Calculated properties

RaNiO3 [Imma]; hybrid DFT (HSE06); magnetic moment 0.0 μB per atom
tetragonal DySc₂Ru₂Ir [P4/mmm]; DFT (r2SCAN) (remark: 4f moments left out); magnetic moment 0.0 μB per atom
orthorhombic LiZnInN₂ [I2₁2₁2₁]; hybrid DFT (HSE06); magnetic moment 0.0 μB per atom
rutile titania [P4₂/mnm]; r²SCANh; magnetic moment 0.0 μB per atom
hexagonal HfRhSi [P6̄2m]; DFT (PBEsol); magnetic moment 0.0 μB per atom
orthorhombic Mg₂Ni₄Cr₃Mo₃O₂₄ [Amm2]; DFT (r2SCAN); magnetic moment 0.0 μB per atom
tetragonal FeSnSb [P4/mbm]; DFT (r2SCAN); magnetic moment 0.8 μB per atom
rock-salt scandium antimonide; DFT (r2SCAN); magnetic moment 0.0 μB per atom
rhombohedral Li₃LaTi₂Nb₂O₁₂ [R3]; hybrid DFT (HSE06); magnetic moment 0.0 μB per atom
Sn3GeO6 [R3]; DFT (r2SCAN); magnetic moment 0.0 μB per atom
tetragonal SnTa₂O₆ [P4]; DFT (r2SCAN); magnetic moment 0.0 μB per atom
Na2MgSn [P63/mmc]; r²SCAN+rVV10; magnetic moment 0.0 μB per atom